DFT results

compound	system	method	remark	E_c(0.25 of K→H) − E_CBM in the undoped host [eV]	Δ(E_valley − E_CBM) on doping for the conduction valley at fraction 0.25 from K toward H [eV]	depth of the K hole valley below the top of the valence band in the undoped host [eV]	change on doping of the energy by which the K valence valley sits below E_V [eV]
2H-MoSe₂:Te (P63/mmc, [Te] = 6.7×10²⁰ cm⁻³, 2.08% of Se sites)	bulk layered crystal, periodic array of neutral dopants, at the undoped r2SCAN+rVV10 lattice, no spin-orbit coupling	HSE06 on r2SCAN+rVV10 geometries	not checked against measurements	0.170	0.032	0.272	-0.007